α-cristobalite SiO2(101) with a single-silanol density of 4.9 nm⁻², band of the O-H stretch of weakly hydrogen-bonded OH bonded to Si (one mode per cell) at the reacting site after the step Si-O-H* + HfCl4 → Si-O-HfCl3* + HCl (earlier: SiCl4 binds at O-H and loses Cl as HCl, then H2O replaces the grafted group's Cl with OH, releasing HCl (three times)), 1.6 nm² surface cell by DFT (PBEsol) (remark: such values missed their lab check in r2SCAN+rVV10; the product may have lower forms) -> harmonic vibrational frequency 3341 cm⁻¹